With LDA, we obtain for CsAs4N3O6 (P6/mmm) a calculated E<sub>gap</sub> of 2.82 eV.